Calculated properties

Task: estimate the SevenNet-0 (machine-learned potential) result for Co6 Sc4 Ta1 Zr1 (space group I4/mmm, No. 139).
Answer: elastic constant C44 24.36 GPa, Poisson's ratio (Hill average) 0.406, longitudinal speed of sound in a polycrystal 4.729 km/s, transverse speed of sound in a polycrystal 1.883 km/s and elastic Debye temperature 256.0 K

Q: What does r2SCAN give for Fe4 Mn4 Pt1 (space group I4/mmm, No. 139)?
A: The density of states within about 0.2 eV of the Fermi level is 0.939 states/eV per atom, the spin polarisation near the Fermi level is 33.42 % and the largest spin moment on one atom is 2.411 μB.

Task: estimate the r2SCAN result for Al3 Cu2 Ni1 Sc2 Zr1 (space group Amm2, No. 38) (ε_biax = +1.5% in the (100) plane).
Answer: volume 16.3 Å³ per atom

Task: estimate the PBEsol result for Ga2 Ir1 Mn2 Ni3 (space group P-4m2, No. 115).
Answer: lattice constant a 3.826 Å, lattice constant c 6.650 Å, density 10.54 g/cm³ and mean distance to the nearest neighbour 2.513 Å

Q: What does OFR2 give for Co1 Fe7 (space group Pmmm, No. 47)?
A: The density of states within about 0.2 eV of the Fermi level is 0.732 states/eV per atom, the spin polarisation near the Fermi level is 10.98 % and the largest spin moment on one atom is 2.653 μB.

Task: estimate the r2SCAN result for Co1 S2 Ti6 (space group P-62m, No. 189) ([0001], [1-100] shear strain component = +1.8%).
Answer: density of states within about 0.2 eV of the Fermi level 0.602 states/eV per atom, energy relative to the unstrained cell 1.446 meV/atom and shear stress 1.786 GPa

Task: estimate the WC result for Al1 B2 O6 Y1 (space group R-3, No. 148) (remark: doubtful).
Answer: hole mass (harmonic mean over directions) 1.357 m_e

Q: What does r²SCAN+D3(BJ) give for C1 F3 I3 Sn1 (space group C2/m, No. 12)?
A: The formation energy is -1.13 eV per atom.

Measurements on Sb2S3 (Pnma) find a band gap of 1.62 eV.
Task: estimate the HSE06+D3 result for Sb2S3 (antimony trisulfide) (space group P2_1/m, No. 11).
Answer: theoretical band gap 1.46 eV

Task: estimate the MACE-MPA-0 (machine-learned potential) result for Al8 Fe4 Hf1 (space group I4/mmm, No. 139) (external pressure of 5 GPa).
Answer: volume 13.6 Å³ per atom

Q: What does MS-B86bl give for ordered ZrS0.5Se1.25Te0.25 (space group P3m1, No. 156) (remark: doubtful: it includes the strain energy of another functional's geometry)?
A: The formation energy is -1.33 eV per atom.

Task: estimate the SevenNet-l3i5 (machine-learned potential) result for Bi1 Br2 Pb4 Sb1 (space group P-1, No. 2).
Answer: shear modulus (Hill average) 6.79 GPa, Young's modulus (Hill average) 18.80 GPa, highest zone-centre vibration of the computed cell 98.14 cm⁻¹, energy relative to the P2/m order 44.34 meV/atom, Poisson's ratio (Hill average) 0.385 and longitudinal speed of sound in a polycrystal 2.148 km/s